Computed values

1. In2AlP2Sb [P-3m1, No. 164]: HSE06 formation energy -0.10 eV atom⁻¹
2. AgInSb [I4mm, No. 107]: RPA@r2SCAN formation energy 0.12 eV atom⁻¹
3. Ag4Sn [C2/m, No. 12]: rSCAN (remark: doubtful: it includes the strain energy of another functional's geometry) formation energy 0.02 eV atom⁻¹
4. HfSn2GeO8 [Cmmm, No. 65]: MS1 formation energy -2.18 eV atom⁻¹
5. Na2Se5 [C2/m, No. 12]: PBEsol formation energy -0.48 eV atom⁻¹
6. C6H11NS5 [P1, No. 1]: LDA (remark: doubtful: it includes the strain energy of another functional's geometry) formation energy -0.13 eV atom⁻¹
7. AlP [P63/mmc]: RPA@r2SCAN (remark: doubtful: it includes the strain energy of another functional's geometry) formation energy -0.49 eV atom⁻¹; vs experiment: AlP (zincblende, F-43m): formation enthalpy = -164.4 kJ/mol (298.15 K)
8. CsScS2 [R-3m, No. 166]: HSE06 formation energy -1.87 eV atom⁻¹
9. In4P2BiSb [Pmm2]: LDA formation energy -0.05 eV atom⁻¹
10. Y4InTe2S [I4/mmm]: PET-OMat-S (machine-learned potential) formation energy -1.23 eV atom⁻¹
11. SrMnF6 [P312, No. 149]: SCAN formation energy -3.29 eV atom⁻¹
12. Co2AuCuN [P4/mmm]: PBEsol (remark: not the ground state; doubtful) formation energy 0.02 eV atom⁻¹
13. Cs2Ge2Se5 [P2_1/c, No. 14]: HSE06 formation energy -0.82 eV atom⁻¹
14. Cs4Se2TeS3 [Cc, No. 9], P1 ordering, 38% unlike pairs: HSE06 (remark: doubtful: a label or description may not fit the structure that was computed) formation energy -0.87 eV atom⁻¹
15. Cd2SnHg3Te6 [Cm, No. 8]: WC (remark: doubtful: it includes the strain energy of another functional's geometry) formation energy -0.21 eV atom⁻¹
16. CdHg4Se2Te3 [C2/m, No. 12]: PBEsol formation energy -0.13 eV atom⁻¹
17. YSc2Sn4 [Immm, No. 71]: rev-vdW-DF2 (remark: doubtful: it includes the strain energy of another functional's geometry) formation energy -0.51 eV atom⁻¹
18. Mo6AlSi [P4/mmm, No. 123]: r2SCAN-L formation energy 0.06 eV atom⁻¹
19. LaBaO2Br [I4mm]: revTPSS formation energy -2.95 eV atom⁻¹
20. Zr4IrPdP2 [Pm]: r²SCAN formation energy -1.15 eV atom⁻¹
21. Cu3AgIn5 [I-4m2, No. 119]: r²SCAN formation energy -0.02 eV atom⁻¹
22. PbCd5Se4Te2 [P3m1, No. 156]: SG4 formation energy -0.40 eV atom⁻¹
23. CaAgS2 [P4/mmm, No. 123]: RPA@r2SCAN formation energy -1.17 eV atom⁻¹
24. Cd2SiO4 [Pbam]: LDA (remark: doubtful: it includes the strain energy of another functional's geometry) formation energy -2.06 eV atom⁻¹